tetragonal C1 N1 Ti2 (I4_1/amd), vacancy-assisted Au migration, alloy with ordered site occupancy, diffusing atom at a Ti lattice site, forming a pair with a missing Ti atom
functional: r2SCAN
remark: this method missed its lab check
activation energy of diffusion at a fixed vacancy concentration: 2.60 eV

cubic elemental silicon (Fd-3m), interstitial Pd at the Lomer edge dislocation, Burgers vector 1/2⟨110⟩, line along ⟨110⟩, glide plane (001), core structure: 5/7 ring, one defect per 15.4 Å of line
functional: r2SCAN
remark: this method missed its lab check; the crystal between the cell's cores is strongly sheared
binding energy to the dislocation (positive if they attract, Fermi level 0.21 eV above the valence band): 0.95 eV
binding energy to the dislocation (positive if they attract, Fermi level 0.54 eV above the valence band): 0.95 eV

a-InZnO (In:Zn = 1:2), O atom (bonded to 2 In and 2 Zn; 3.35 Å from the defect) at an O vacancy (charge +2; the missing O was bonded to 2 In and 2 Zn; nearest metals Zn at 1.9 Å, In at 1.9 Å, Zn at 2.0 Å, In at 2.5 Å and Zn at 3.0 Å)
functional: r2SCAN
remark: such values missed their lab check; a learned potential made the glass
quadrupole coupling C_Q of ¹⁷O: 3.23 MHz
field-gradient asymmetry η: 0.29

Si2H6 on Si-terminated PtSi(011) (cell axes b < a < c) pre-covered with 15.8 Si/nm², lateral cell area: 1.58 nm²
functional: optB88-vdW//rev-vdW-DF2
remark: the same calculation in rev-vdW-DF2 missed its lab check on clean surfaces; the search may have missed a lower arrangement of the layer
adsorption energy (negative if bound): -0.50 eV
change in adsorption energy from the clean surface (positive if weaker): -0.06 eV

Si-O bond breaking by H3PO4(aq) plus H3O⁺(aq) in SiO2 modeled as a Si(OSiH3)2(OH)-OH cluster, 1 M pre-complexed etchant, +3 explicit H2O, associative route
functional: r²SCAN-D4/SMD//B3LYP-D4
remark: this method missed its lab check
Gibbs energy barrier at 25 °C (largest rise from the reactants or any minimum reached first): 73.6 kJ/mol
log10 of the Eyring rate per bond in s⁻¹ (25 °C, 1 mol/L of preassociated etchant): -0.1

W solute at the fcc Rh Σ3 (111)[1-10] STGB (coherent twin), sitting substitutionally on Rh positions, solute excess counted as 3.2 solute atoms per nm²
functional: PBEsol + Landauer transport
remark: the same calculation in r2SCAN missed its lab check on pure metals' clean boundaries; may not be converged
specific resistance added to the clean boundary's: 0.143 fΩ m²
specific resistance: 0.221 fΩ m²
mean electron reflection probability: 32.7 %
Landauer conductance per area: 1.482 ×10¹⁵ S/m²

BH adsorbed on Pt(111)
functional: r²SCAN+rVV10//rev-vdW-DF2
remark: the same calculation in rev-vdW-DF2 missed its lab check
formation energy (against BH3(g) and H2(g)): -2.52 eV

rutile tin(IV) oxide, Ga_Sn–Sb_Sn complex, energetically preferred configuration in each charge state
functional: HSEsol
remark: not checked against measurements
relaxation volume (charge +1, Fermi level at the valence band top): -6.2 Å³
relaxation volume (charge +1, Fermi level at the conduction band bottom): 2.3 Å³